{"compound": "tetragonal Ca4Sb2Te", "space_group": "I-42d", "method": "HSE06 + SOC", "S_undoped(900 K) [uV/K]": 514}
{"compound": "parawollastonite (calcium metasilicate)", "space_group": "P2_1/c", "method": "DFT (r2SCAN)", "constant-volume specific heat (Cv, 298 K) [J/(g K)]": 0.730}
{"compound": "rhombohedral ScIn(BO3)2", "space_group": "R-3", "system": "positive charge carriers (holes)", "method": "HSE06 + SOC", "Seebeck coefficient at 600 K and a carrier concentration of 1e+18 cm⁻³ [uV/K]": 768, "Seebeck coefficient at 600 K and a carrier concentration of 1e+19 cm⁻³ [uV/K]": 570, "Seebeck coefficient at 600 K and a carrier concentration of 1e+20 cm⁻³ [uV/K]": 373, "Seebeck coefficient at 600 K and a carrier concentration of 1e+21 cm⁻³ [uV/K]": 184}
{"compound": "rhombohedral RbYS2", "space_group": "R-3m", "method": "hybrid DFT (HSE06)", "electronic part of the relative permittivity (ε_el)": 4.31, "refractive index": 2.08, "birefringence": 0.180, "R (below E_g)": 0.122, "electronic polarizability [Å³ per formula unit]": 13.5}
{"compound": "LaPdIn", "space_group": "P-62m", "method": "DFT (r2SCAN)", "mean on-site interatomic force constant (IFC) for La [N/m]": 76, "mean on-site interatomic force constant (IFC) for Pd [N/m]": 55, "mean on-site interatomic force constant (IFC) for In [N/m]": 79}
{"compound": "orthorhombic ordered In0.5Ga0.5N", "space_group": "Pmc2_1", "system": "positive charge carriers (holes)", "method": "r²SCAN + SOC", "remark": "The undoped crystal's own electrons and holes change the coefficient by 10 μV/K or more up to 10¹⁸ per cm³ at 900 K, and the second set's often at heavier doping and lower temperature too. Those values hang on the gap, and on giving electrons and holes the same relaxation time. r2SCAN usually makes a gap too narrow. HSE06 gives these bands a gap of 1.60 eV", "Seebeck coefficient at 600 K and a carrier concentration of 1e+18 cm⁻³ [uV/K]": 641, "Seebeck coefficient at 600 K and a carrier concentration of 1e+19 cm⁻³ [uV/K]": 445, "Seebeck coefficient at 600 K and a carrier concentration of 1e+20 cm⁻³ [uV/K]": 261, "Seebeck coefficient at 600 K and a carrier concentration of 1e+21 cm⁻³ [uV/K]": 132}
{"compound": "orthorhombic BaCaZnTe3", "space_group": "Cmcm", "method": "r²SCAN + SOC", "undoped electrical conductivity over relaxation time along the a axis at 900 K [×10¹⁸ per Ω m s]": 0.0011, "undoped electrical conductivity over relaxation time along the b axis at 900 K [×10¹⁸ per Ω m s]": 0.00040, "c-axis electrical conductivity per relaxation time σ/τ of the undoped material at 900 K [×10¹⁸ per Ω m s]": 0.00039}
{"compound": "tetragonal BaCu2Se2", "space_group": "I4/mmm", "system": "electron transport", "method": "HSE06 + SOC", "Seebeck coefficient at 600 K and a carrier concentration of 1e+18 cm⁻³ [uV/K]": -536, "Seebeck coefficient at 600 K and a carrier concentration of 1e+19 cm⁻³ [uV/K]": -340, "Seebeck coefficient at 600 K and a carrier concentration of 1e+20 cm⁻³ [uV/K]": -156, "Seebeck coefficient at 600 K and a carrier concentration of 1e+21 cm⁻³ [uV/K]": -46}